DFT results

At the r²SCAN level, the (001) surface of Dy2Rh2In in Immm shows an adsorption energy of whole CH4 in r2SCAN of -0.16 eV.

At the r²SCAN level, the (110) surface of In2GeSe in I-42d shows an adsorption energy of whole CH4 in r2SCAN of -0.10 eV.

According to r²SCAN, the (111) surface of gallium aluminum oxide Ga2Al3O8 in C2/m, No. 12 has an adsorption energy of whole CH4 in r2SCAN of -0.11 eV.